bixbyite Y2O3, F incorporated on the O sublattice complexed with Ca incorporated on the Y sublattice, charge 0, on the Y site with 6 O at 2.28 Å by r2SCAN (remark: such values missed their lab check) → initial-state chemical shift of the oxygen 1s binding energy for one atom 5.2 Å from the centre of the defect, referenced to the perfect lattice 0.17 eV
tetragonal SrTiO3, Re incorporated on the Ti sublattice, charge +2, spin 1/2, about C1 symmetry, nucleus: O with 1 Re at 1.95 Å, 1 Ti at 2.02 Å and 2 Sr at 2.72 to 2.74 Å, 1.95 Å from the atom with the most spin by r²SCAN on HSE06 geometries (remark: some of the distortion may be the host's own; in a test radical the isotropic part was over 25% off the all-electron value) → isotropic hyperfine parameter a for ¹⁷O -7.05 MHz, anisotropic ¹⁷O hyperfine coupling constant b (A∥ = a + 2b) -9.64 MHz
CuCl(110), ligand transfer Cl* + BBr3 → Br* + BClBr2, which hands Br to a top Cu atom (originally bonded to 3 Cl), 1.60 nm² cell by transition-state theory on RPBE//r²SCAN+rVV10 (remark: r2SCAN+rVV10 missed its lab check on barriers; the whole slab distorted, so it may not be the real surface) → log10 of the reaction rate per free site (s⁻¹) from the gas at 1 Torr and 150 °C -11.4, log10 of the reaction rate per free site (s⁻¹) from the gas at 1 Torr and 250 °C -9.2, log10 of the reaction rate per free site (s⁻¹) from the gas at 1 Torr and 350 °C -7.7
amorphous GeO2, one He atom by r²SCAN on r²SCAN+rVV10 geometries (remark: not checked against measurements; a learned potential made the glass) → median percolation barrier for permeation through 5 glass cells, each measured from the free gas 0.22 eV, median Ea for diffusion (highest transition state on the easiest route through the glass vs. the most stable site, n = 5 cells) 0.22 eV
ferroelectric Pca2_1 Hf0.5Zr0.5O2(001) film sandwiched between Ta-terminated TaN(111) electrodes under short-circuit conditions, 8 cation planes thick, ordered alloy, rock-salt TaN strained to fit the film, abrupt single-domain model, polarization counted from cubic fluorite, with 1 O removed for each outermost cation at its top interface, polarized away from the top interface by LDA on r²SCAN+rVV10 geometries (remark: not checked against measurements; an electrode reconstructed in the reference capacitor) → top-contact Schottky barrier for electrons minus that of the stoichiometric contact 0.42 eV
wurtzite InN, W incorporated on the In sublattice, charge +3, no free-carrier scattering, 1e20 defects/cm³ by HSE06 (partly with r²SCAN force constants) + T-matrix and Boltzmann transport (remark: the same calculation in r2SCAN missed its lab check on dopants that give free carriers; the defect's scattering is probably a little low; from a small supercell, whose images affect the defect strongly) → average phonon-defect scattering rate at 0.5 THz due to force-constant changes only 0.018 ns⁻¹, average phonon-defect scattering rate at 1 THz due to force-constant changes only 0.32 ns⁻¹, average phonon-defect scattering rate at 1.5 THz due to force-constant changes only 2.0 ns⁻¹, average phonon-defect scattering rate at 2 THz due to force-constant changes only 8.2 ns⁻¹, average phonon-defect scattering rate at 3 THz due to force-constant changes only 70 ns⁻¹, average phonon-defect scattering rate at 4 THz due to force-constant changes only 88 ns⁻¹
surface obtained by adding 10.2 Cl atoms per nm² to pristine Si(100) with tilted dimers in p(2×2) order, one impact of a neutral 35 eV Ar atom, incident along the normal, on a line that passes 1.55 Å from Cl 0.7 Å below the top and 1.81 Å from Cl 1.9 Å below the top, slab at 0 K, depths below the host's highest atom, negative above it by r²SCAN molecular dynamics (remark: one trajectory, not a mean) → potential energy change at 1 fs -0.02 eV, potential energy change at 6 fs 0.05 eV, potential energy change at 11 fs 0.64 eV, potential energy change at 16.1 fs 3.10 eV, potential energy change at 21.5 fs 6.65 eV, potential energy change at 27.4 fs 6.44 eV
AbA/CaC/BcB/CaC/AbA/BcB stacking of 6-layer MoS2, sites lettered from the bottom, anions in capitals by rev-vdW-DF2 (remark: not checked against measurements; this method probably binds layers somewhat too strongly) → interlayer binding energy per unit area per interface 22.66 meV/Å^2
amorphous oxide with a metal composition of In:Ga:Zn = 5:1:3, O atom (bonded to 4 Zn; 3.93 Å from the defect) at an O vacancy with one H 3.0 Å away (charge -1; as H on metal; the missing O was bonded to 1 Ga and 2 Zn; the metals nearest to the vacant site are Ga at 1.6 Å, Zn at 1.7 Å, Zn at 2.0 Å, Zn at 3.0 Å and Zn at 3.2 Å) by r2SCAN (remark: not checked against measurements; a learned potential made the glass; it may ionize in a larger cell; metals trap two of the electrons, and in HSE06 such forms are almost never as stable as charge +1; without the cell's charged background, about 0.2 eV higher per unit of positive charge; with the core hole its sign may differ) → initial-state chemical shift of the O 1s binding energy from its mean in the defect-free film -0.21 eV, initial-state oxygen 1s core-electron binding energy minus that of the same atom without the defect -0.01 eV
a shorted capacitor of polar (Pca21) Hf0.5Zr0.5O2 (001) between W(110) electrodes, 8 cation planes thick, ordered alloy, bcc W strained to fit the film, abrupt single-domain model, polarization counted from cubic fluorite, with Ta in place of the metal of the electrode's first plane at its top interface, at the top electrode by PBEsol on r²SCAN+rVV10 geometries (remark: the same calculation in r2SCAN+rVV10 missed its lab check; includes any change in the interface's bonding) → ΔΦB for electrons (P away from electrode − P toward electrode) -0.05 eV
gaseous AgC5ClF6N2, the monomer of Ag3(C5ClF6N2)3 (C5ClF6N2 has SMILES FC(F)(F)c1n[n-]c(C(F)(F)F)c1Cl), from the crystal with space group Pbca, 8 formula units per primitive cell, an ordered model of a disordered crystal by rev-vdW-DF2 → dipole moment magnitude 7.89 D
amorphous gallium-zinc oxide (1:2 Ga:Zn), O atom (bonded to 4 Zn; 3.00 Å from the defect) at an O vacancy holding two H (charge +2; as one H on metal and a hydroxyl; the missing O was bonded to 4 Zn; nearest metals Zn at 1.8 Å, Zn at 1.9 Å, Zn at 2.1 Å, Zn at 2.4 Å and Zn at 3.4 Å) by LAK on r²SCAN geometries (remark: such values missed their lab check; a learned potential made the glass) → oxygen-17 quadrupolar coupling C_Q -2.63 MHz
Ge-I, N–vacancy pair, at the measured lattice, charge 0, spin 1/2, about Cs symmetry, nucleus: Ge with 4 Ge at 2.45 to 2.47 Å, 2.47 Å from the atom with the most spin, mean of 2 alike by PBEsol on HSE06 geometries (remark: probably depends on the cell's size; sensitive to the k-mesh; rough, as it's sensitive to the k-mesh; the isotropic part lacks core polarization) → isotropic hyperfine coupling A_iso of the ⁷³Ge nucleus -8.29 MHz, b(⁷³Ge) (hyperfine tensor with A∥ = a + 2b) -1.83 MHz
InP (space group F-43m), interstitial F at the P core of the 30° Shockley partial, Burgers vector 1/6⟨112⟩, line along ⟨110⟩, glide plane (111), core structure: glide set, with its core atoms paired along the line, one defect per 16.7 Å of line by HSE06 on r²SCAN geometries (remark: the same calculation in r2SCAN missed its lab check in Si; includes the potential of a charged line, which depends on the cell) → defect–dislocation interaction energy, attraction counted as positive, Fermi energy 0.55 eV above the valence band edge 0.80 eV, defect–dislocation interaction energy, attraction counted as positive, Fermi energy 1.29 eV above the valence band edge 0.80 eV
α-cristobalite SiO2(101) with 4.9 single silanols per nm², reaction O-Si(NMe2)3* + NH3 → O-Si(NH2)(NMe2)2* + HNMe2 (co-reactant's ligand exchange; following O-H* + Si(NMe2)4 → O-Si(NMe2)3* + HNMe2; the grafted Si is bonded to one O of the surface), 1.63 nm² cell by transition-state theory on HSE06-D3(BJ)//r²SCAN+rVV10 with a CCSD(T) cluster correction (remark: r2SCAN+rVV10 missed its lab check on barriers; a higher saddle may lie on the way) → log10 of the reaction rate per free site (s⁻¹) from the gas phase at 1 Torr and 100 °C -13.6, log10 of the reaction rate per free site (s⁻¹) from the gas phase at 1 Torr and 200 °C -10.6, log10 of the reaction rate per free site (s⁻¹) from the gas phase at 1 Torr and 300 °C -8.7, log10 of the reaction rate per free site (s⁻¹) from the gas phase at 1 Torr and 400 °C -7.3, log10 of the rate constant (s⁻¹) for reaction from the adsorbed state at 100 °C -10.8, log10 of the rate constant (s⁻¹) for reaction from the adsorbed state at 200 °C -6.4
hydroxylated wurtzite ZnO(0001), with 5.6 bridging OH per nm², ordered monolayer of the aminosilane C22H49NSi (O-H* + R-SiMe2(NMe2) → O-SiMe2R* + HNMe2, R = octadecyl), 2.22 molecules per nm², 2 per cell by BEEF-vdW on rev-vdW-DF2 geometries (remark: this kind of calculation missed its lab check; the polar slab has an unscreened field; such changes were mostly too negative) → vacuum level shift ΔE_vac on coating, excluding band bending 0.63 eV